NH3 adsorption on TiN(111) carrying a complete O overlayer in the positions of the next N plane, coverage 1.08 per nm², intact; vdW-DF2 (remark: the slab relaxes otherwise than in r2SCAN+rVV10; an idealized termination); shortest bond length between an N atom of the adsorbate and an Ti atom of the surface 2.21 angstrom
NO on bare tetragonal rutile TiO2(110), coverage 0.87 per nm², intact; r²SCAN+rVV10; shortest bond length between an N atom of the adsorbate and an Ti atom of the surface 2.45 angstrom; largest change in N-O bond length on adsorption -0.010 angstrom